Computed values

r2SCAN gives SiO2/Si(001) interface with a nearby oxygen vacancy (within a-SiO2, 0.6 Å beyond interface 2, first shell of 2 Si) (remark: one site in one model; one charge is only metastable; the same calculation in HSE06 missed its lab check) a (+2/+1) charge transition level above the Si VBM of -0.56 eV, a (+2/0) charge transition level above the Si VBM of -1.20 eV and a (+1/0) charge transition level above the Si VBM of -1.84 eV.

TASK gives a Si dangling bond (backed by two Si and one O) with P in place of the Si near the interface of La-doped HfO2/SiO2 on Si(001) (0.4 Å deep in Si, interface 4, bottom Si(001)/SiO2 interface) (remark: one site in one model; one charge is only metastable; the same calculation in HSE06 missed its lab check) a (0/-2) charge transition level above the Si VBM of 1.54 eV.